{"formula": "free-standing (001) nanosheet of β-Ga2O3 (C2/m) containing 3 layers of cations", "case": "orientation given in the axes of a 12.2 × 3.0 × 5.8 Å cell, both faces clean", "xc": "r2SCAN+rVV10", "remark": "this method missed its lab check; it may have no barrier to the lower form; only metastable", "change from the bulk in the spacing between cation layers 1 and 2 (counted from the face with the higher vacuum level) [%]": 1.2, "change from the bulk in the spacing between cation layers 2 and 3 (counted from the face with the higher vacuum level) [%]": -0.8}
{"formula": "substrate-free ZrO2 film with a thickness of 8 cation layers, cut parallel to the (011) plane of the polar Pca21 crystal", "case": "polar direction c, O → 2 F exchanges at a density of 1 per 38 Å² per surface, face signs follow the as-cut polarization", "xc": "r2SCAN+rVV10", "remark": "not checked against measurements; the film left that phase as it relaxed, and what it became depends on the search", "change from the bulk in the spacing between cation layers 1 and 2 (counted from the polarization's positive face) [%]": -16.9, "change from the bulk in the spacing between cation layers 2 and 3 (counted from the polarization's positive face) [%]": 10.3, "change from the bulk in the spacing between cation layers 3 and 4 (counted from the polarization's positive face) [%]": -4.0, "change from the bulk in the spacing between cation layers 4 and 5 (counted from the polarization's positive face) [%]": 7.6, "change from the bulk in the spacing between cation layers 5 and 6 (counted from the polarization's positive face) [%]": -3.9, "change from the bulk in the spacing between cation layers 6 and 7 (counted from the polarization's positive face) [%]": 10.7}
{"formula": "Pbcn Hf0.5Zr0.5O2 (100) slab in vacuum (8 cation layers)", "case": "Miller indices referred to a 4.9 × 5.7 × 5.2 Å cell, alternating Hf and Zr planes, clean surface", "xc": "r2SCAN+rVV10", "remark": "this method missed its lab check", "change from the bulk in the spacing between cation layers 1 and 2 (counted from the surface, mean of both faces) [%]": -0.9, "change from the bulk in the spacing between cation layers 2 and 3 (counted from the surface, mean of both faces) [%]": 0.4, "change from the bulk in the spacing between cation layers 3 and 4 (counted from the surface, mean of both faces) [%]": -0.1, "change from the bulk in the spacing between cation layers 4 and 5 (counted from the surface, mean of both faces) [%]": 0.1}
{"formula": "a free-standing (100) film of 9 cation layers cut from rock salt (Fm-3m) GaN", "case": "bare", "xc": "r2SCAN+rVV10", "remark": "this method missed its lab check", "change from the bulk in the spacing between cation layers 1 and 2 (counted from the surface, mean of both faces) [%]": -2.6, "change from the bulk in the spacing between cation layers 2 and 3 (counted from the surface, mean of both faces) [%]": 0.4, "change from the bulk in the spacing between cation layers 3 and 4 (counted from the surface, mean of both faces) [%]": -0.1, "change from the bulk in the spacing between cation layers 4 and 5 (counted from the surface, mean of both faces) [%]": 0.0}
{"formula": "free-standing HfO2 slab (parent phase: tetragonal P42/nmc, orientation: (101), cation layers: 6)", "case": "orientation given in the axes of a 3.6 × 3.6 × 5.2 Å cell, both faces clean", "xc": "r2SCAN+rVV10", "remark": "this method missed its lab check", "change from the bulk in the spacing between cation layers 1 and 2 (counted from the surface, mean of both faces) [%]": -1.9, "change from the bulk in the spacing between cation layers 2 and 3 (counted from the surface, mean of both faces) [%]": -0.3, "change from the bulk in the spacing between cation layers 3 and 4 (counted from the surface, mean of both faces) [%]": -0.3}
{"formula": "unsupported w-ZnO(0001) film (P6_3mc, 7 cation layers)", "case": "clean surface", "xc": "r2SCAN+rVV10", "remark": "this method missed its lab check", "change from the bulk in the spacing between cation layers 1 and 2 (counted from the polarization's positive face) [%]": -3.8, "change from the bulk in the spacing between cation layers 2 and 3 (counted from the polarization's positive face) [%]": -2.1, "change from the bulk in the spacing between cation layers 3 and 4 (counted from the polarization's positive face) [%]": -2.1, "change from the bulk in the spacing between cation layers 4 and 5 (counted from the polarization's positive face) [%]": -2.1, "change from the bulk in the spacing between cation layers 5 and 6 (counted from the polarization's positive face) [%]": -2.0, "change from the bulk in the spacing between cation layers 6 and 7 (counted from the polarization's positive face) [%]": -1.4}
{"formula": "6-cation-layer α-Al2O3(11-20) slab (corundum, R-3c) in vacuum", "case": "indices based on a 4.8 × 4.8 × 13.0 Å unit cell, +2% in-plane biaxial strain, no adsorbates", "xc": "r2SCAN+rVV10", "remark": "this method missed its lab check", "change from the bulk in the spacing between cation layers 1 and 2 (counted from the surface, mean of both faces) [%]": -0.8, "change from the bulk in the spacing between cation layers 2 and 3 (counted from the surface, mean of both faces) [%]": 0.3, "change from the bulk in the spacing between cation layers 3 and 4 (counted from the surface, mean of both faces) [%]": 0.0}
{"formula": "free-standing (101)-cut membrane of rutile-structured SnO2 (P42/mnm) comprising 6 cationic layers", "case": "1 O adsorbed as peroxide per 27 Å² cell on each surface", "xc": "r2SCAN+rVV10", "remark": "not checked against measurements", "change from the bulk in the spacing between cation layers 1 and 2 (counted from the surface, mean of both faces) [%]": -0.9, "change from the bulk in the spacing between cation layers 2 and 3 (counted from the surface, mean of both faces) [%]": 0.3, "change from the bulk in the spacing between cation layers 3 and 4 (counted from the surface, mean of both faces) [%]": -0.1}
{"formula": "free-standing (001)-cut membrane of rutile-structured TiO2 (P42/mnm) comprising 7 cationic layers", "case": "clean surface", "xc": "r2SCAN+rVV10", "remark": "this method missed its lab check", "change from the bulk in the spacing between cation layers 1 and 2 (counted from the surface, mean of both faces) [%]": -35.9, "change from the bulk in the spacing between cation layers 2 and 3 (counted from the surface, mean of both faces) [%]": 25.2, "change from the bulk in the spacing between cation layers 3 and 4 (counted from the surface, mean of both faces) [%]": -5.3}
{"formula": "a free-standing (11-20) film of 8 cation layers cut from wurtzite (P63mc) AlN", "case": "bare", "xc": "r2SCAN+rVV10", "remark": "this method missed its lab check", "change from the bulk in the spacing between cation layers 1 and 2 (counted from the surface, mean of both faces) [%]": -15.0, "change from the bulk in the spacing between cation layers 2 and 3 (counted from the surface, mean of both faces) [%]": 3.9, "change from the bulk in the spacing between cation layers 3 and 4 (counted from the surface, mean of both faces) [%]": -1.1, "change from the bulk in the spacing between cation layers 4 and 5 (counted from the surface, mean of both faces) [%]": 0.7}
{"formula": "free-standing (01-11) film of 6 cation layers cut from hexagonal (P-3m1) La2O3", "case": "indexed on a 3.9 × 3.9 × 6.1 Å cell, 2×1 cell, with 3 × (O replaced by NH) on each face per 55 Å² cell", "xc": "r2SCAN+rVV10", "remark": "not checked against measurements", "change from the bulk in the spacing between cation layers 1 and 2 (counted from the surface, mean of both faces) [%]": -1.3, "change from the bulk in the spacing between cation layers 2 and 3 (counted from the surface, mean of both faces) [%]": 0.2, "change from the bulk in the spacing between cation layers 3 and 4 (counted from the surface, mean of both faces) [%]": -0.2}
{"formula": "free-standing (110)-cut membrane of rutile-structured GeO2 (P42/mnm) comprising 6 cationic layers", "case": "clean surface", "xc": "r2SCAN+rVV10", "remark": "this method missed its lab check", "change from the bulk in the spacing between cation layers 1 and 2 (counted from the surface, mean of both faces) [%]": 0.8, "change from the bulk in the spacing between cation layers 2 and 3 (counted from the surface, mean of both faces) [%]": 0.3, "change from the bulk in the spacing between cation layers 3 and 4 (counted from the surface, mean of both faces) [%]": -0.2}